DFT results

- Be4LiBN4 [R-3m]: DFT-r2SCAN E_form -1.05 eV/atom
- Mn2CaGeN4 [P2_1/c]: r²SCAN+U E_form -0.51 eV/atom
- Ge2Si [Cmcm]: DFT-r2SCAN E_form 0.02 eV/atom
- ZrP [Fm-3m]: DFT-r2SCAN E_form -1.51 eV/atom
- SrB4O7 [P21212]: DFT-HSE06 E_form -2.71 eV/atom; vs experiment: SrB4O7 (orthorhombic, Pmn21): formation enthalpy = -3332.6 kJ/mol (298 K)
- FeSbO4 [P-421m]: r²SCAN+U E_form -1.70 eV/atom
- AlSi3 [Pmma]: DFT-r2SCAN E_form 0.05 eV/atom
- Al2Co2S5 [Pm]: r²SCAN+rVV10 E_form -0.91 eV/atom
- TiAlLa4LiO10 [Cmc2_1]: DFT-r2SCAN E_form -3.49 eV/atom
- Rh3CoFe4 [Im-3m]: DFT-r2SCAN E_form -0.21 eV/atom
- Hg3As4O12Br2 [P-1]: r²SCAN+rVV10 E_form -1.08 eV/atom
- Mn2HfSe4 [P4122]: r²SCAN+rVV10 E_form -1.15 eV/atom
- Zr2Nb(SO4)4F5 [P1], no spin: DFT-r2SCAN E_form -2.27 eV/atom
- Zn5CN2 [P1]: r²SCAN+rVV10 E_form -0.05 eV/atom
- Cu2RhTi2Ge2Si2 [Cmcm]: DFT-r2SCAN E_form -0.38 eV/atom
- SrFeAsO [P4/nmm]: DFT-r2SCAN E_form -1.26 eV/atom